Simulation summary

| compound | space group | case | method | result | expt. |
|---|---|---|---|---|---|
| VS4 | P-1 | no spin | r2SCAN+rVV10 | density 2.75 g/cm³; cohesive energy 4.06 eV/atom | VS4 (patronite, C2/c): density 2.81 g/cm³ (measured specific gravity) |
| Lu3Se4Cl | Cc | - | DFT (PBE) | formation energy -1.82 eV/atom | - |